Formula; System; Theory; Remark; Result
Ru(0001) (clean surface); "isopropoxodimethylaluminium adsorbed on a full inhibitor layer of acetic acid (bound by AcOH → C2H3O2* + ½ H2; 7.6 per nm²), lateral cell area: 1.57 nm²"; transition-state theory on r²SCAN+rVV10; "not checked against measurements; the inhibitors move aside, over an unknown barrier; with estimated vibrations"; "Arrhenius activation energy of molecular desorption (250 °C) 1.09 eV; log10 of the prefactor of molecular desorption in s⁻¹ (250 °C) 19.6; log10 of the rate constant of molecular desorption in s⁻¹ (150 °C) 6.6; log10 of the rate constant of molecular desorption in s⁻¹ (250 °C) 9.2; log10 of the rate constant of molecular desorption in s⁻¹ (350 °C) 10.8"
amorphous Si3N4 with 4.3×10¹⁴ cm⁻² NH2 and 4.3×10¹⁴ cm⁻² NH; "(1-ethyl-1,4-cyclohexadiene)(ethylbenzene)ruthenium adsorbed on a full inhibitor layer of butanal (bound by butanal → C4H8O*; 0.9 per nm²), 10 Pa gas pressure, 1.16 nm² cell"; transition-state theory on HSE06-D3(BJ)//r²SCAN+rVV10; "not checked against measurements; one patch of a glass that a learned potential made; the slab has a lower form; with estimated vibrations"; log10 of the equilibrium fractional coverage by the intact molecule, ignoring reactions (250 °C) -4.7
(101)-oriented α-cristobalite SiO2 with 4.9 single surface silanol groups per square nanometer; "etch step (*O)GeF3 + HF(g) → *OH + GeF4(g) (HF breaking the last Ge-O back bond; once the site has reacted with 2 HF; Ge in place of the reacting Si atom; the site also has a dative bond to *OH), periodic slab with a lateral area of 1.63 nm²"; HSE06-D3(BJ)//r²SCAN+rVV10; "not checked against measurements; the reference surface relaxed to a lower form"; "adsorption energy before reaction (negative if bound) -0.50 eV; reaction energy (from the separated reactants to the separated products) 0.27 eV; reaction energy (from the separated reactants to the separated products, at the best site found) 0.23 eV"
CH3-covered Ru/Si-terminated RuSi(110) in the CsCl structure; simulation cell of 0.97 nm² in the surface plane; rev-vdW-DF2; -; "work function (7.2 per nm²) 4.73 eV; mean Bader charge per adsorbate (7.2 per nm²) -0.34 e; work function (8.2 per nm²) 4.51 eV; mean Bader charge per adsorbate (8.2 per nm²) -0.44 e; work function (9.3 per nm²) 4.19 eV; mean Bader charge per adsorbate (9.3 per nm²) -0.56 e"
B-substituted wurtzite Ga0.75Sc0.25N (2.08% cation-site substitution); fully relaxed Ga35Sc12BN48 supercell, one special quasi-random structure; HSE06; not checked against measurements; longitudinal sound speed along c at open circuit 7.41 km/s
the reaction H2O* + Cl* → HCl* + OH* on Mo(321); -; harmonic transition-state theory on optB88-vdW//rev-vdW-DF2; the same calculation in rev-vdW-DF2 missed its lab check on barriers; "log10 of the forward rate constant in s⁻¹ (200 °C, per site at unit coverages) 2.1; log10 of the forward rate constant in s⁻¹ (300 °C, per site at unit coverages) 3.8; log10 of the forward rate constant in s⁻¹ (400 °C, per site at unit coverages) 5.1; log10 of the backward rate constant in s⁻¹ (300 °C, per site at unit coverages) 12.1"
W(110) (clean surface); "reaction [C4H10O3P]H* + HfCl4 → [C4H10O3P]HfCl3* + HCl at a full inhibitor layer of butylphosphonic acid (bound by BuPO3H2 → PC4H10O3* + ½ H2; 5.4 per nm²), 10 Pa gas pressure, 1.48 nm² cell"; transition-state theory on r²SCAN+rVV10; "not checked against measurements; from a constrained structure, not a true saddle; with estimated vibrations"; "log10 of the prefactor of the reaction from the adsorbed state in s⁻¹ (250 °C) 11.8; log10 of the rate constant of the reaction from the adsorbed state in s⁻¹ (250 °C) -17.8"
freestanding rutile-type SnO2 (P42/mnm) nanosheet with (100) faces and a thickness of 6 cation layers; 2×1 supercell, 2 × (NH substituted for O) per 30 Å² cell on each surface; r²SCAN+rVV10; "not checked against measurements; sensitive to the arrangement of H"; "effective coordination number in cation layer 1 (counted from the face with the higher vacuum level) 4.9; effective coordination number in cation layer 2 (counted from the face with the higher vacuum level) 6.0; effective coordination number in cation layer 3 (counted from the face with the higher vacuum level) 6.0; effective coordination number in cation layer 4 (counted from the face with the higher vacuum level) 6.0; effective coordination number in cation layer 5 (counted from the face with the higher vacuum level) 6.0; effective coordination number in cation layer 6 (counted from the face with the higher vacuum level) 4.9"